Computed values

According to rev-vdW-DF2, an ordered monolayer of the carboxylic acid C7HF5O2 (R-COOH → RCOO* + ½ H2, R = pentafluorophenyl) on bare Ta(110) substrate (packing density 4.35 molecules/nm², 2 per supercell) (remark: a carboxylate has bent over, and binds through its carbon too) has a mean number of surface anchoring bonds of 7 per molecule, an average length of the bonds between the molecule's oxygen and surface tantalum of 2.17 Å and an average length of the bonds between the molecule's carbon and surface tantalum of 2.52 Å.
At the rev-vdW-DF2 level, an ordered monolayer of the amine C6H7N (R-NH2 → RNH2*, R = phenyl) on bare Pt(111) substrate (packing density 5 molecules/nm², 2 per supercell) (remark: not every molecule is bonded to the surface) shows a mean number of surface anchoring bonds of 0.5 per molecule and a length of the bond between the molecule's nitrogen atom and the surface platinum atom of 2.17 Å.
According to rev-vdW-DF2, an ordered monolayer of the thiol C6H6S (R-SH → RS* + H*, R = phenyl, H* on a surface anion) on bare (1-102)-oriented α-Al2O3 substrate (packing density 2.74 molecules/nm², 2 per supercell) has a mean number of surface anchoring bonds of 1 per molecule and an average length of the bonds between the molecule's sulfur and surface aluminum of 2.35 Å.
At the rev-vdW-DF2 level, an ordered monolayer of the carboxylic acid C7HF5O2 (R-COOH → RCOO* + H*, R = pentafluorophenyl, H* on a surface anion) on bare Cu2O(111) (3.23 molecules per nm², 2 per cell) (remark: a non-stoichiometric surface may be more stable; includes a rearrangement of the surface) shows a mean number of surface anchoring bonds of 1 per molecule and an average length of the bonds between the molecule's oxygen and surface copper of 1.85 Å.
According to rev-vdW-DF2, an ordered monolayer of the amine C6H7N (R-NH2 → RNH2*, R = phenyl) on bare RuO2(110) (2.55 molecules per nm², 1 per cell) (remark: r2SCAN+rVV10's magnetism here may be an artefact; without spin, though the layer may be magnetic) has a mean number of surface anchoring bonds of 1 per molecule and a length of the bond between the molecule's nitrogen atom and the surface ruthenium atom of 2.17 Å.
According to rev-vdW-DF2, an ordered monolayer of the thiol C12H10S (R-SH → RS* + ½ H2, R = biphenyl-4-yl) on bare Rh(111) substrate (packing density 3.22 molecules/nm², 1 per supercell) has a mean number of surface anchoring bonds of 3 per molecule and an average length of the bonds between the molecule's sulfur and surface rhodium of 2.52 Å.
According to rev-vdW-DF2, an ordered monolayer of the phosphonic acid C12H11O3P (R-PO(OH)2 → RPO3H* + H*, R = biphenyl-4-yl, H* on a surface anion) on pristine (10-10) face of GaN (packing density 3.04 molecules/nm², 1 per supercell) (remark: protons moved, so the layer isn't quite the equation's product) has a mean number of surface anchoring bonds of 2 per molecule and an average length of the bonds between the molecule's oxygen and surface gallium of 1.84 Å.
At the rev-vdW-DF2 level, an ordered monolayer of the phosphonic acid C6H2F5O3P (R-PO(OH)2 → RPO3H* + H*, R = pentafluorophenyl, H* on a surface anion) on bare monoclinic HfO2(001) (3.79 molecules per nm², 2 per cell) (remark: protons moved, so the layer isn't quite the equation's product; includes a rearrangement of the surface) shows a mean number of surface anchoring bonds of 4 per molecule and an average length of the bonds between the molecule's oxygen and surface hafnium of 2.29 Å.